Compound	Space group	System	Theory	Remark	Result
Zr₂PdIrCu₂In₂	No. 115	-	HSE12s	-	density of states within about 0.2 eV of the Fermi energy 0.412 states/eV per atom
half-Heusler HfPtGe	No. 216	at 10 GPa	DFT-PBEsol	without LO-TO splitting	highest optical phonon frequency at Γ 203 1/cm
In₂PbI₃Cl₃	No. 1	-	DFT (LDA)	doubtful: it includes the strain energy of another functional's geometry	E_form -0.98 eV/atom
CoNi3	R-3m	+0.8% biaxial strain in the (0001) plane	HISS	-	cell volume per atom 12.6 Å³ per atom